First-principles data

r2SCAN run on Si2GeN4 (P1), germanium-site indium (site 2 of 4), 1 in 4 (remark: doubtful: it includes the strain energy of another functional's geometry) finished: substitution energy = 3.38 eV
LDA run on α-SnO, tin-site gallium, 1 in 16 (remark: doubtful: it includes the strain energy of another functional's geometry) finished: substitution energy = 0.46 eV
PW91 run on VF2 (P4_2/mnm), fluorine-site oxygen, under +0.5% of biaxial strain in the (001) plane, 1 in 16 (remark: doubtful: it includes the strain energy of another functional's geometry) finished: substitution energy = -0.31 eV
vdW-DF-cx run on alpha-BiFeO3, iron-site manganese, 1 in 6 (remark: doubtful: it includes the strain energy of another functional's geometry) finished: substitution energy = -0.86 eV
LDA run on CsRbSb2O6 (Fm-3m), rubidium-site strontium, 1 in 4 (remark: doubtful: it includes the strain energy of another functional's geometry) finished: substitution energy = -5.16 eV
PBE run on V2MoO8, vanadium-site titanium (site 2 of 2) in a sheet, 1 in 6 finished: substitution energy = 0.66 eV
LDA run on 3C-SiC (F-43m), P substituting for C, 1 in 16 (remark: doubtful: it includes the strain energy of another functional's geometry) finished: substitution energy = 1.93 eV
MACE-MPA-0 (machine-learned potential) run on wurtzite InN (P6_3mc), nitrogen-site arsenic, 1 in 18 finished: substitution energy = 0.76 eV
r2SCAN run on Ru5Ir (R32), iridium-site platinum, 1 in 4 finished: substitution energy = 0.31 eV
LDA run on YScSi2O7 (C2), silicon-site bismuth, 1 in 6 (remark: doubtful: it includes the strain energy of another functional's geometry) finished: substitution energy = 8.18 eV
LDA run on Ga2NP (R3m), nitrogen-site sulfur, 1 in 7 (remark: doubtful: it includes the strain energy of another functional's geometry) finished: substitution energy = -0.77 eV
PBEsol run on Mg6CrZnO8 (P4/mmm), oxygen-site phosphorus (next to 4 Mg and 2 Zn), 1 in 16 (remark: doubtful) finished: substitution energy = 5.88 eV